{"compound": "Ir interstitial in a-WO3", "system": "in charge state +3, E_F = (E_VBM + E_CBM)/2, averaged over the most favourable site per cell", "method": "r²SCAN+rVV10 on r²SCAN geometries", "remark": "not checked against measurements; a learned potential made the glass; the glass settled further in some cells", "formation energy in the Ir-rich limit (bulk Ir reference) [eV]": -0.59, "formation energy with μ_Ir set to the energy of an isolated Ir atom [eV]": -8.17}